Computed values

Task: estimate the GGA-PBEsol result for YbNbO4 (space group I41/amd).
Answer: elastic Debye temperature 341.1 K

Q: What does r²SCAN give for SiGe (space group P63mc)?
A: The elastic Debye temperature is 477.7 K.

Q: What does HISS give for Sr2AsBr (space group R-3m) (constrained to the Sr2AsCl lattice)?
A: The elastic Debye temperature is 239.1 K.

Task: estimate the GGA-PBEsol result for Y2HgAl (space group P4/mmm) (constrained to the Y2ZnAl lattice).
Answer: elastic Debye temperature 266.6 K

Task: estimate the BEEF-vdW result for TaRh (space group P4/mmm).
Answer: elastic Debye temperature 317.7 K

Task: estimate the GGA-PBEsol result for CsK3S2 (space group P-4m2).
Answer: elastic Debye temperature 174.4 K

Task: estimate the r²SCAN result for Mo2NbW5 (space group Cmmm).
Answer: elastic Debye temperature 392.5 K

Q: What does rev-vdW-DF2 give for MoPt3 (space group Pm-3m)?
A: The elastic Debye temperature is 319.8 K.

Task: estimate the PET-MAD-S 1.6 (machine-learned potential) result for In5GaP4Sb2 (space group Pmm2).
Answer: elastic Debye temperature 258.3 K

Q: What does PET-OMat-S (machine-learned potential) give for Zr3CN2 (space group P63/mmc)?
A: The elastic Debye temperature is 640.0 K.

Task: estimate the GGA-PBEsol result for Ag2UF8 (space group I4/mmm).
Answer: elastic Debye temperature 130.3 K

Q: What does GGA-PBEsol give for Hf5C4P (space group Immm)?
A: The elastic Debye temperature is 512.4 K.

Q: What does LDA give for IrSnTe4 (space group P2/m)?
A: The elastic Debye temperature is 216.4 K.

Q: What does r²SCAN give for BaPdLiGa (space group R3m)?
A: The elastic Debye temperature is 176.3 K.

Q: What does HSE give for Cs2PdIClBr2 (space group Pm)?
A: The elastic Debye temperature is 107.5 K.

Task: estimate the GGA-PBEsol result for CdMnSSe (space group Pmm2).
Answer: elastic Debye temperature 204.7 K

Task: estimate the r²SCAN result for Li3MgRu4Zn4 (space group Cm).
Answer: elastic Debye temperature 314.6 K

Q: What does GGA-PBEsol give for CaSn2S3 (space group P-3m1)?
A: The elastic Debye temperature is 320.0 K.

Task: estimate the GFN1-xTB (tight binding) result for Ga6PAs5 (space group C2).
Answer: elastic Debye temperature 287.4 K

Q: What does r²SCAN give for NbRh2Co (space group P4/mmm)?
A: The elastic Debye temperature is 512.9 K.

Q: What does GGA-PBEsol give for Zr3Pt2NiSi3 (space group P3m1)?
A: The elastic Debye temperature is 373.2 K.

As measured, ZnTe (cubic, F-43m) has a Debye temperature of 225 K (single crystal).
Task: estimate the r²SCAN result for ZnTe (space group R3m).
Answer: elastic Debye temperature 229.0 K

Task: estimate the GGA-PBEsol result for La2InGaC2O2 (space group P3m1).
Answer: elastic Debye temperature 394.3 K

Q: What does PET-MAD-S 1.6 (machine-learned potential) give for Zr3TiSb2As2 (space group P-3m1) (P3m1 chemical order, 5% hetero-pairs)?
A: The elastic Debye temperature is 336.4 K.

Task: estimate the GGA-PBEsol result for InAlSe2 (space group Cm).
Answer: elastic Debye temperature 198.2 K

Task: estimate the SevenNet-0 (machine-learned potential) result for GaAl4B3Sb8 (space group Cm).
Answer: elastic Debye temperature 215.2 K

Q: What does LDA give for PuIn3 (space group Pm-3m) (remark: not the ground state)?
A: The elastic Debye temperature is 237.3 K.

Q: What does GGA-PBEsol give for Ba2GaTaO6 (space group Fm-3m)?
A: The elastic Debye temperature is 476.7 K.

Q: What does GGA-PBEsol give for Mg3Be2Se2Te3 (space group Imm2)?
A: The elastic Debye temperature is 233.1 K.

Task: estimate the r²SCAN result for Ba2BiCl (space group R-3m).
Answer: elastic Debye temperature 147.5 K

Task: estimate the GGA-PBEsol result for Li3Hg2In3Se8 (space group P-4).
Answer: elastic Debye temperature 174.0 K

Task: estimate the GGA-PBEsol result for Al3SbO7 (space group R3m).
Answer: elastic Debye temperature 585.8 K